DFT results

PtVTe$_3$S [P3m1] by r2SCAN+D3(BJ) -> V/N 23.8 A^3/atom
2H-tungsten disulfide, uniaxial strain ε = +2% along [11$\bar{2}$0] by GAM -> calculated minimum direct energy gap 1.675 eV; vs measured: unstrained WS2 (P63/mmc): smallest direct gap = 1.98 eV (300 K, A exciton transition energy, exciton binding not added)
ScLiZnAl [F-43m] by SCAN -> electronic DOS in a window of about ±0.2 eV centered on the Fermi energy 0.365 states/eV per atom, Fermi-surface average of v$_F$ 6.067 10⁵ m/s
CdGaF$_6$ [R$\bar{3}$] by RPA@r2SCAN -> E$_f$ -2.07 eV per atom
ZrTiSnS6 [Cm] by rVV10 -> directionally averaged hole effective mass (harmonic mean) 0.738 m_e
AgCu$_3$Ga$_2$ [P3m1] by PET-OMat-S (machine-learned potential) (remark: without LO-TO splitting) -> highest optical phonon frequency at Γ 213 cm⁻¹
paraelectric barium aluminate, uniaxial strain ε = +1.5% along [0001] by r²SCAN -> E(ε) − E(0) 1.946 meV per atom, uniaxial stress (+ tensile, − compressive) 3.009 GPa
KBa$_2$TaO$_5$ [Immm] by PBEsol -> shear modulus (VRH average) 29.48 GPa, polycrystalline Young's modulus (Hill) 79.71 GPa, Poisson's ratio (Hill) 0.352, polycrystalline longitudinal sound velocity 4.575 km s⁻¹, speed of sound (shear waves, polycrystal) 2.188 km s⁻¹
Na$_2$Ga$_2$O$_2$SSe [Pm], -1% (001) biaxial strain by r²SCAN -> longest Na–neighbour distance in the first coordination sphere 2.373 Å, strain perpendicular to the (001) plane 0.881 %
YSc$_2$GaN$_4$ [Pm], in the unit cell of YIn$_2$GaN$_4$ by r²SCAN (remark: without LO-TO splitting) -> highest optical phonon frequency at Γ 615 cm⁻¹
Lu$_6$AlGaN$_2$ [Fm$\bar{3}$m], in the unit cell of Sc$_6$AlGaN$_2$ by PBEsol (remark: without LO-TO splitting) -> highest optical phonon frequency at Γ 598 cm⁻¹
LaGaSe$_2$ [R$\bar{3}$m] by r²SCAN -> effective mass of electrons 0.72 m_e
cadmium cyanamide [R$\bar{3}$m] by LDA -> calculated energy band gap 2.17 eV
Cu$_2$HgSiSe$_4$ [I$\bar{4}$2m] by LDA -> shear modulus (VRH average) 26.66 GPa, polycrystalline Young's modulus (Hill) 71.73 GPa, C$_{11}$ 101.6 GPa, C$_{12}$ 67.76 GPa, C$_{13}$ 66.16 GPa, C$_{33}$ 93.14 GPa
CsPbIrH6 [P3m1] by DD-r2SCANH -> calculated energy band gap 3.65 eV
Y$_2$CN$_2$O$_2$ [P6$_3$/mmc], uniaxial strain ε = +0.75% along [0001] by HSE06 -> calculated energy band gap 5.14 eV